First-principles data

With DFT (r2SCAN), we obtain for Cd diffusing by the vacancy mechanism in Re (P6_3/mmc) (substitutional on the Re site, paired with V_Re) (remark: not checked against measurements) a migration barrier (within the (001) plane) of 1.85 eV, a upper bound on the migration barrier (in all three dimensions) of 1.97 eV, a top of the highest hop in which the guest moves (above the lowest guest-vacancy pair) of 1.17 eV and a solute-vacancy binding energy (positive if they attract) of 0.36 eV.
With DFT (PBEsol), we obtain for diffusion of interstitial K in c-BAs (path: the lowest for long-range travel, charge +1) (remark: not checked against measurements) a migration barrier of 1.23 eV, a migration volume (positive if pressure raises the barrier) of 1.0 Å³, a slope of the migration barrier with tensile biaxial strain in the (001) plane (minimum over orientations) of -30 meV/%, a slope of the migration barrier with tensile biaxial strain in the (001) plane (maximum over orientations) of 20 meV/%, a slope of the migration barrier with tensile strain under uniaxial stress along [110] (minimum over orientations) of -117 meV/% and a slope of the migration barrier with tensile strain under uniaxial stress along [110] (maximum over orientations) of 88 meV/%.
With RPBE on r²SCAN geometries, we obtain for diffusion of interstitial Cr in tantalum silicide TaSi2 (P6_222) (remark: not checked against measurements; a lower path may be missing) a migration barrier (along [001]) of 1.81 eV, a migration barrier (in all three dimensions) of 2.16 eV and a solution energy at the highest saddle (against bulk Cr) of 4.61 eV.
Calculations on Au vacancy hopping in Au (Fm-3m) (diffusion of the material's own atoms) with optB86b-vdW on r²SCAN geometries (remark: not checked against measurements) yield a migration barrier (in all three dimensions) of 0.58 eV.
With DFT (r2SCAN), we obtain for boundary diffusion of interstitial B along the [1-10]-axis Σ3 (112) symmetric tilt grain boundary in CsCl-type RuAl (remark: not checked against measurements) a migration barrier (along [1-10]) of 1.89 eV, a migration barrier (along [11-1]) of 2.62 eV, a migration barrier in the easiest direction minus the bulk's of 0.51 eV and a migration barrier in the easiest direction minus the bulk's, plus the segregation energy of -0.83 eV.
With DFT (PBEsol), we obtain for diffusion of the pair of substitutional Ru and a vacancy on Al sites along the (112)[1-10] symmetric tilt grain boundary in θ-CuAl2 (remark: not checked against measurements; the defect's lowest form includes an antisite, and might come apart; a path might leave an antisite behind; a lower path may exist) a migration barrier (along [1-10]) of 2.73 eV, a migration barrier (along [11-1]) of 2.73 eV, a migration barrier in the easiest direction minus the bulk's of 1.59 eV and a migration barrier in the easiest direction minus the bulk's, plus the segregation energy of -1.20 eV.
Calculations on diffusion of the pair of substitutional Si and a vacancy on Ni sites along the Σ5 (310)[001] symmetric tilt grain boundary in CsCl-type NiAl with RPBE (remark: not checked against measurements; a lower path may exist) yield a migration barrier (along [001]) of 0.80 eV.
With DFT (r2SCAN), we obtain for diffusion of the interstitial B along the Σ11 (113)[1-10] symmetric tilt grain boundary in fluorite CoSi2 (remark: not checked against measurements; a path might leave an antisite behind) a migration barrier (along [33-2]) of 1.74 eV.
With RPBE on r²SCAN geometries, we obtain for Pd diffusing by the vacancy mechanism in rhodium silicide RhSi (Pnma) (replacing rhodium, paired with a rhodium vacancy, b the shortest and c the longest axis) (remark: not checked against measurements; an upper bound; activation energies built on it missed their lab check) a migration barrier (along [010]) of 2.72 eV, a upper bound on the migration barrier (within the (001) plane) of 2.76 eV, a upper bound on the migration barrier (in all three dimensions) of 3.26 eV and a top of the highest hop in which the guest moves (above the lowest guest-vacancy pair) of 2.31 eV.
With RPBE on r²SCAN geometries, we obtain for Si diffusing by the vacancy mechanism in molybdenum carbide MoC (P-6m2) (substitutional on the Mo site, paired with V_Mo) (remark: not checked against measurements; activation energies built on it missed their lab check) a migration barrier (within the (001) plane) of 2.77 eV, a upper bound on the migration barrier (in all three dimensions) of 3.30 eV and a top of the highest hop in which the guest moves (above the lowest guest-vacancy pair) of 0.63 eV.
Calculations on Cd diffusing by the vacancy mechanism in nickel silicide Ni3Si (Pm-3m) (substitutional on the Ni site, paired with V_Ni) with DFT (r2SCAN) (remark: not checked against measurements; an upper bound; activation energies built on it missed their lab check) yield a migration barrier (in all three dimensions) of 1.32 eV and a top of the highest hop in which the guest moves (above the lowest guest-vacancy pair) of 0.36 eV.
With DFT (r2SCAN), we obtain for Zr migration by the vacancy mechanism in WC (P-6m2) (on W's site, paired with a vacancy of W) (remark: not checked against measurements; activation energies built on it missed their lab check) a migration barrier (within the (001) plane) of 3.91 eV, a upper bound on the migration barrier (in all three dimensions) of 3.95 eV and a top of the highest hop in which the guest moves (above the lowest guest-vacancy pair) of 1.94 eV.
With RPBE on r²SCAN geometries, we obtain for Sc diffusing by the vacancy mechanism in intermetallic RhAl (Pm-3m) (substitutional on the Rh site, paired with V_Rh) (remark: not checked against measurements; an upper bound; activation energies built on it missed their lab check) a migration barrier (in all three dimensions) of 3.41 eV and a top of the highest hop in which the guest moves (above the lowest guest-vacancy pair) of 1.68 eV.
Calculations on diffusion of interstitial Ni in magnesium oxide MgO (path: the lowest for long-range travel, charge +2) with DFT (r2SCAN) (remark: not checked against measurements) yield a migration barrier of 0.33 eV.
With DFT (r2SCAN), we obtain for Hf diffusing by the vacancy mechanism in intermetallic Ru2Al3 (I4/mmm) (starting from Hf_Ru + V_Ru, lowest-energy pair with Hf moved to the Al site) (remark: not checked against measurements; an upper bound; activation energies built on it missed their lab check) a migration barrier (within the (001) plane) of 3.16 eV, a upper bound on the migration barrier (in all three dimensions) of 6.93 eV and a top of the highest hop in which the guest moves (above the lowest guest-vacancy pair) of 1.79 eV.
Calculations on Sc migration by the vacancy mechanism in MoN (Pnma) (on Mo's site, paired with a vacancy of Mo, axes b < c < a) with RPBE on r²SCAN geometries (remark: not checked against measurements; the perfect host can distort, which makes this less sure; a structure wasn't relaxed in its final electronic state; activation energies built on it missed their lab check) yield a migration barrier (within the (100) plane) of 2.86 eV, a upper bound on the migration barrier (in all three dimensions) of 3.33 eV and a top of the highest hop in which the guest moves (above the lowest guest-vacancy pair) of 2.06 eV.
With RPBE, we obtain for vacancy-assisted diffusion of substitutional Sn on Ag sites in Ag (path: the lowest for long-range travel) a migration barrier of 0.56 eV.
Calculations on Ni diffusing by the vacancy mechanism in W (Pm-3n) (substitutional on the W site, paired with V_W) with DFT (r2SCAN) (remark: not checked against measurements) yield a migration barrier (within the (001) plane) of 3.07 eV, a upper bound on the migration barrier (in all three dimensions) of 3.09 eV, a top of the highest hop in which the guest moves (above the lowest guest-vacancy pair) of 2.90 eV and a solute-vacancy binding energy (positive if they attract) of 0.16 eV.
Calculations on Ga diffusing by the vacancy mechanism in tantalum nitride TaN (P-62m) (substitutional on the Ta site, paired with V_Ta) with PBEsol on r²SCAN geometries (remark: not checked against measurements; activation energies built on it missed their lab check) yield a migration barrier (within the (001) plane) of 4.37 eV, a upper bound on the migration barrier (in all three dimensions) of 5.18 eV and a top of the highest hop in which the guest moves (above the lowest guest-vacancy pair) of 3.99 eV.
With optB86b-vdW on r²SCAN geometries, we obtain for Zr diffusing by the vacancy mechanism in tantalum aluminum carbide Ta2AlC (P6_3/mmc) (starting from Zr_Al + V_Al, lowest-energy pair with Zr moved to the Ta site) (remark: not checked against measurements; activation energies built on it missed their lab check) a migration barrier (within the (001) plane) of 1.25 eV and a top of the highest hop in which the guest moves (above the lowest guest-vacancy pair) of 1.25 eV.
With DFT (r2SCAN), we obtain for Au diffusing by the vacancy mechanism in molybdenum phosphide MoP (P-6m2) (substitutional on the Mo site, paired with V_Mo) (remark: not checked against measurements; a structure wasn't relaxed in its final electronic state; a saddle isn't fully relaxed; activation energies built on it missed their lab check) a migration barrier (within the (001) plane) of 3.86 eV, a upper bound on the migration barrier (in all three dimensions) of 5.49 eV and a top of the highest hop in which the guest moves (above the lowest guest-vacancy pair) of 0.26 eV.
Calculations on diffusion of interstitial Na in tantalum nitride Ta4N3 (I4/mmm) (vacancy-ordered rock-salt structure) with RPBE on r²SCAN geometries (remark: not checked against measurements) yield a migration barrier (within the (001) plane) of 2.15 eV, a migration barrier (in all three dimensions) of 2.57 eV and a solution energy at the highest saddle (against bulk Na) of 10.86 eV.
Calculations on Cu diffusing by the vacancy mechanism in iridium silicide IrSi (Pnma) (replacing silicon, paired with a silicon vacancy, b the shortest and c the longest axis) with PBEsol on r²SCAN geometries (remark: not checked against measurements; activation energies built on it missed their lab check) yield a migration barrier (along [010]) of 0.68 eV, a upper bound on the migration barrier (in all three dimensions) of 1.70 eV and a top of the highest hop in which the guest moves (above the lowest guest-vacancy pair) of 0.36 eV.
Calculations on Be migration by the interstitial mechanism in Ti2CN (I41/amd) (an ordered alloy) with optB86b-vdW on r²SCAN geometries (remark: not checked against measurements) yield a migration barrier (along [100]) of 1.77 eV, a migration barrier (in all three dimensions) of 1.90 eV and a solution energy at the highest saddle (against bulk Be) of 4.99 eV.
With RPBE on r²SCAN geometries, we obtain for Mo migration by the vacancy mechanism in Mo3Si (Pm-3n) (self-diffusion) (remark: not checked against measurements; an upper bound; activation energies built on it missed their lab check) a migration barrier (in all three dimensions) of 2.98 eV.
With DFT (r2SCAN), we obtain for V migration by the interstitial mechanism in rutile GeO2 (P42/mnm) (path: the lowest for long-range travel along one line, charge +2) (remark: not checked against measurements) a migration barrier of 1.37 eV and a migration volume (positive if pressure raises the barrier) of 2.2 Å³.
With DFT (PBEsol), we obtain for diffusion of the pair of substitutional Sn and a vacancy on Si sites in bulk C54 TiSi2 (remark: not checked against measurements) a migration barrier of 0.93 eV.
Calculations on diffusion of the pair of substitutional C and a vacancy on Si sites along the (114)[1-10] symmetric tilt grain boundary in C11b WSi2 with DFT (r2SCAN) (remark: not checked against measurements) yield a migration barrier (along [1-10]) of 1.60 eV, a migration barrier (along [22-1]) of 3.02 eV, a migration barrier in the easiest direction minus the bulk's of -0.13 eV and a migration barrier in the easiest direction minus the bulk's, plus the segregation energy of -3.31 eV.
Calculations on La diffusing by the vacancy mechanism in ruthenium silicide RuSi (Pm-3m) (substitutional on the Si site, paired with V_Si) with RPBE on r²SCAN geometries (remark: not checked against measurements; activation energies built on it missed their lab check) yield a migration barrier (in all three dimensions) of 1.41 eV and a top of the highest hop in which the guest moves (above the lowest guest-vacancy pair) of 0.85 eV.
With RPBE+D4, we obtain for diffusion of the pair of substitutional S and a vacancy on Al sites in bulk Al3Sc (remark: the same calculation in r2SCAN missed its lab check) a migration barrier of 1.38 eV.
Calculations on Ru migration by the vacancy mechanism in TaB2 (P6/mmm) (on Ta's site, paired with a vacancy of Ta) with RPBE on r²SCAN geometries (remark: not checked against measurements; activation energies built on it missed their lab check) yield a migration barrier (within the (001) plane) of 4.59 eV, a upper bound on the migration barrier (in all three dimensions) of 7.34 eV and a top of the highest hop in which the guest moves (above the lowest guest-vacancy pair) of 2.57 eV.
Calculations on Mo migration by the interstitial mechanism in NbSi2 (P6222) with DFT (r2SCAN) (remark: not checked against measurements) yield a migration barrier (in all three dimensions) of 0.87 eV and a solution energy at the highest saddle (against bulk Mo) of 5.49 eV.